First-principles data

Crystal & Symmetry & Functional & Computed band gap [eV] \\
\hline
YBiCI$_{2}$ & P3m1 & DFT-HSE06 & 1.94 \\
CsRbP$_{2}$S$_{6}$ & Imm2 & DFT-HSE06 & 3.01 \\